{"compound": "Co(CO)3(NO)* on Co/Si-terminated CoSi(100) precovered with 6.8 Cl*/nm²", "system": "1.17 nm² surface supercell", "method": "rev-vdW-DF2", "remark": "the surface itself rearranges; a bond is so stretched that an adsorbate may be little more than its pieces; the layer rearranges into a higher form than its reference, and a lower one may exist", "shortest Co–Si bond length between adsorbate and surface [Å]": 2.40, "minimum Co(ads)-Co(surf) bond distance [Å]": 2.53, "shortest C–Co bond length between adsorbate and surface [Å]": 1.78, "shortest N–Si bond length between adsorbate and surface [Å]": 1.85, "shortest N–Co bond length between adsorbate and surface [Å]": 1.87, "shortest O–Si bond length between adsorbate and surface [Å]": 1.72}
{"compound": "Co(NO) adsorbed on Co/Si-terminated CoSi2(110)", "method": "rev-vdW-DF2", "shortest Co–Si bond length between adsorbate and surface [Å]": 2.35, "minimum Co(ads)-Co(surf) bond distance [Å]": 2.61, "shortest N–Si bond length between adsorbate and surface [Å]": 1.79, "shortest O–Si bond length between adsorbate and surface [Å]": 1.70, "d(Co–N) in the adsorbate [Å]": 1.90, "d(N–O) in the adsorbate [Å]": 1.48}